When CN (Pnnm) is calculated with r²SCAN, the lowest optical phonon at the zone centre (negative if imaginary) is 297.4 cm⁻¹.
When AuMg4Rh (P4/mmm) is calculated with PBEsol+DMFT, the largest lasting moment of a d shell in the paramagnet is 0.033 μB, the largest instantaneous moment of a d shell is 0.932 μB and the mass enhancement of the quasiparticles is 1.021.
When In4AlN5 (I-4m2) is calculated with r²SCAN, the mean electron effective mass is 0.06 electron masses.
We ran r²SCAN on NaAlI4 (I-4) and found that its formation energy is -1.18 eV per atom.
We ran GW (G₀W₀@r2SCAN) on LiInSe2 (I-42d) (on the lattice of LiGaSe2) and found that its calculated smallest direct gap is 3.207 eV. When unstrained LiInSe2 (orthorhombic, Pna21) is measured, the band gap is 2.86 eV (direct).
We ran PBEsol on CuIn3P2Te2 (P-4m2) and found that its lowest optical phonon at the zone centre (negative if imaginary) is 42.49 cm⁻¹, its mean lattice thermal conductivity at 300 K is 11.24 W/(m K), its lattice thermal conductivity across the c axis at 300 K is 12.74 W/(m K), its lattice thermal conductivity along the c axis at 300 K is 8.240 W/(m K) and its mean lattice thermal conductivity at 300 K with a single isotope of each element is 11.41 W/(m K).
We ran PBEsol on CuNb (P4/mmm) and found that its lowest optical phonon at the zone centre (negative if imaginary) is 181.4 cm⁻¹, its resistivity from phonons at 300 K (in the basal plane) is 10.64 μΩ cm, its resistivity from phonons at 300 K (along c) is 22.52 μΩ cm, its electron-phonon coupling constant λ is 0.648 and its electrons' mean free path at 300 K is 4.885 nm.
When Ag3BaLu2 (P4/mmm) is calculated with PBEsol, the lowest optical phonon at the zone centre (negative if imaginary) is 43.90 cm⁻¹, the resistivity from phonons at 300 K (in the basal plane) is 17.50 μΩ cm, the resistivity from phonons at 300 K (along c) is 49.93 μΩ cm, the electron-phonon coupling constant λ is 0.354 and the electrons' mean free path at 300 K is 6.666 nm.
We ran LDA on HgMgTe4Zn2 (Cm) and found that its formation energy is -0.34 eV per atom.
When Cu2BiAlOSe3 (P1) is calculated with r²SCAN, the formation energy is -0.71 eV per atom.
When HHf3Sn (Pm-3m) is calculated with BEEF-vdW, the bulk modulus is 122 GPa.
We ran PBEsol on Pb3SeSn2Te4 (R-3m) (+1.6% biaxial strain in the (11-20) plane) and found that its energy relative to the unstrained cell is 4.505 meV/atom and its mean in-plane stress, positive in tension is 1.396 GPa.